DFT results

ωB97M-V/SMD//B3LYP-D4 run on aqueous Si(OH)-H on an edge of a ten-atom cage cut from silicon and capped with H, as on a (100) face, starting structure, before any attack on the bond at the dash finished: Wiberg bond index (WBI) for the Si-H bond to the departing group = 0.90, partial charge on the central Si from IAO population analysis = 0.74 e, IAO atomic charge on the departing H atom = -0.15 e, HOMO eigenvalue = -9.195 eV, energy of the lowest unoccupied molecular orbital (which may be diffuse) = 0.374 eV
HSE06 on r²SCAN geometries run on amorphous In-Ga oxide (In:Ga = 3:1), In atom (neighbours O at 2.08, 2.11, 2.16, 2.17 and 2.30 Å; nearest metal In at 3.33 Å; 2.34 Å from the defect) at an O vacancy (charge +1; the missing O was bonded to 3 In; nearest metals In at 2.1 Å, In at 2.3 Å, In at 2.4 Å, In at 2.8 Å and Ga at 3.7 Å) (remark: not checked against measurements; a learned potential made the glass; it may ionize in a larger cell; this method's Ga and In couplings were 30 to 70% too small in two measured radicals; the isotropic part lacks core polarization; this form is never the stable one in HSE06) finished: a_iso(¹¹⁵In) = 660 MHz, principal value of A(¹¹⁵In) with the smallest magnitude = 634 MHz, ¹¹⁵In hyperfine coupling tensor principal component (intermediate in magnitude) = 638 MHz, ¹¹⁵In A-tensor principal value (largest by absolute value) = 708 MHz
PBE0-D3(BJ) run on the gas-phase reaction Hf(MeCp)(NMe2)3 → Hf(MeCp)(NMe2)2 + NMe2 (remark: not checked against measurements) finished: bond dissociation enthalpy at 298 K = 357.6 kJ/mol, reaction entropy at 298 K and 1 bar = 200 J/(mol K)
DD-PBE0 run on N_O in low-density a-InGaZnO₄ (4.75 g/cm³), parent site O, CN = 3: Ga (1.83 Å), Zn (2.00 Å), In (2.06 Å) (remark: a learned potential made the glass; not checked against measurements, and a related check on crystals missed; one site in one model) finished: ΔE for filling V_O with ½N₂ (q = 0 → -1, E_F = E_CBM, negative if favorable) = -0.58 eV, ΔE for filling V_O with ½N₂ (q = +2 → -1, E_F = E_CBM, negative if favorable) = -2.48 eV
optB88-vdW//rev-vdW-DF2 run on HCOOH* dissociation to HCOO* + H* at the (110) surface of molybdenum (remark: the same calculation in rev-vdW-DF2 missed its lab check) finished: E_TS − E_IS, with the adsorbed reactant as initial state = 0.68 eV, TS energy vs. gas-phase reactant = -1.04 eV
HSE06 (partly with r²SCAN force constants) + T-matrix and Boltzmann transport run on 4H-SiC in P63mc, Y on C's site, 4H polytype, quasi-cubic (k) C site, charge +3, Y relaxed off the site, like an interstitial beside a vacancy, no free-carrier scattering, 1e20 defects/cm³, averaged over directions (remark: the same calculation in r2SCAN missed its lab check on dopants that give free carriers; from a small supercell, whose images affect the defect strongly) finished: lattice thermal conductivity κ_L at 300 K in the mass-only approximation for defect scattering = 188 W m-1 K-1
RPA@r²SCAN on r²SCAN+rVV10 geometries run on zinc blende GaN, variable-cell relaxation to zero stress (remark: not checked against measurements) finished: total energy relative to the wurtzite structure = 17.9 meV per formula unit
RPBE-D3//r²SCAN+rVV10 run on NO adsorbed on Si(100)-(2×1), with one H on each dimer atom, coverage 0.85 per nm², reacted: its N on 2 Si, inserted into a surface bond, and in the surface 1 Si-Si bond opened (remark: not checked against measurements; other products may be lower) finished: reaction energy for chemisorption from the gas, with reaction at the surface (negative = exothermic) = -1.07 eV
r²SCAN+rVV10 run on Sr and Si co-doped wurtzite AlN (4.17% and 4.17% of cation sites, respectively), σ = 0, single SQS configuration, Al₄₄Sr₂Si₂N₄₈ finished: ε_11^S (static, ⊥ c) = 8.19, static dielectric constant along c at fixed strain = 10.31
r²SCAN run on alpha-Ga2O3 in R-3c, Cu on Ga's site (remark: the spin is unsure) finished: local magnetic moment on the Cu atom in charge state 0, within its PAW sphere = 0.96 Bohr magnetons, local magnetic moment on the Cu atom in charge state -1, within its PAW sphere = 0.69 Bohr magnetons
PBE0-D3(BJ)/SMD//B3LYP-D4 run on F⁻-induced Ge–O bond scission of Ge(OH)₃-OH in water, 3 additional explicit water molecules, 1 M etchant, associative mechanism (remark: this method missed its lab check) finished: ΔG(separated reactants → reactant complex) at 25 °C = 11.5 kJ/mol, G(TS1) − G(separated reactants) for Ge–F formation at 25 °C = 28.7 kJ/mol, ΔG(INT1, adduct) at 25 °C relative to separated reactants = 15.0 kJ/mol, relative Gibbs energy of the adduct INT2 (25 °C, separated reactants as zero) = 66.6 kJ/mol, ΔG‡ for Ge-O cleavage with H transfer via TS3 measured from the separated reactants at 25 °C = 66.5 kJ/mol, relative Gibbs energy of the post-reaction complex (25 °C, separated reactants as zero) = 14.2 kJ/mol
r²SCAN+rVV10 run on freestanding (001)-oriented nonpolar Pbcn ZrO₂ thin film with a thickness of 6 cation layers, 1 adsorbed H₂O per face per 28 Å² surface unit cell, indices based on a 5.0 × 5.6 × 5.2 Å unit cell (remark: not checked against measurements; the Pbcn crystal isn't quite a minimum; it may have no barrier to the lower form; only metastable) finished: cation interlayer distance d_1,2, counted from the surface and averaged over the two sides of the slab = 2.548 Å, cation interlayer distance d_2,3, counted from the surface and averaged over the two sides of the slab = 2.686 Å, cation interlayer distance d_3,4, counted from the surface and averaged over the two sides of the slab = 2.433 Å
HSE06 ΔSCF on r²SCAN+rVV10 geometries run on pristine α-Al₂O₃(0001), C atom (bonded to 2 H, O and C; one of 4 alike) of intact adsorbed Si(OEt)4, surface coverage 0.73 nm⁻² (remark: its lab check passed, but had no case like this) finished: C 1s core-electron binding energy (CEBE) from the adsorbate-free substrate's vacuum level on a scale anchored to one measured line = 292.16 eV
GGA-PBEsol run on H_O in the Ru(0001)/a-Al₂O₃/Ru(0001) stack, d = 1.1 Å from the electrode's outermost plane, interface 1, 2 Al + 1 Ru coordination, 10.5×10¹³ cm^-2 (remark: one site in one model; the defect moves or rebonds away from this site) finished: ΔN_Bader of the electrode due to the defect (positive for electrons gained) = 0.86, q_B(H), the net Bader charge = -0.27 e
harmonic transition-state theory on r²SCAN+rVV10//rev-vdW-DF2 run on CF₂O* dissociation to CF₂* + O* at the (211) surface of rhodium (remark: the same calculation in rev-vdW-DF2 missed its lab check on barriers; the slab's lower magnetic state isn't used) finished: log10 k_f(200 °C) in s⁻¹ = 2.9, log10 k_f(300 °C) in s⁻¹ = 4.7, log10 k_f(400 °C) in s⁻¹ = 6.0, log10 of the reverse rate constant in s⁻¹ at 300 °C, per site at unit coverages = 2.5, common logarithm of the reaction probability per molecule striking the surface from the gas at 300 °C = -2.6
ωB97X-D3(BJ) run on gaseous VMe4⁺, singlet, cation of: tetramethylvanadium finished: central atom–ligand distance d(V–C) = 1.941 Å, min ∠C-V-C = 109 deg, widest angle at vanadium between two V–C bonds = 110 deg